{"compound": "single Ni adatom on 4H-SiC(0001), with one H on each top Si atom", "method": "r2SCAN+rVV10", "distance to the nearest H atom (at its lowest site) [Å]": 1.66, "height above the clean surface's outermost atom (at its lowest site) [Å]": -0.18, "Bader charge (at its lowest site) [e]": -0.02, "magnitude of its Hirshfeld spin moment (at its lowest site) [μB]": 0.00}
{"compound": "a single Mn adatom on diamond(111), with one H on each top C atom", "method": "r2SCAN+rVV10", "distance to the nearest H atom (at the easiest hop's saddle) [Å]": 2.89, "height above the clean surface's outermost atom (at the easiest hop's saddle) [Å]": 2.72, "Bader charge (at the easiest hop's saddle) [e]": 0.04, "magnitude of its Hirshfeld spin moment (at the easiest hop's saddle) [μB]": 5.02}